Calculated properties

reaction AlH(N(CH3)2)* → AlH* + N(CH3)2* on Al/Cu-terminated η2-CuAl(001) (axes b < c < a) / rev-vdW-DF2 / stretched Al-N bond length in the TS geometry (bond breaking) 3.20 Å / transition-state imaginary-mode wavenumber with immobile slab atoms, sign dropped 40 cm^-1 / q_ads(TS), net Bader charge -0.98 e / zero-point energy contribution to the forward activation barrier -0.04 eV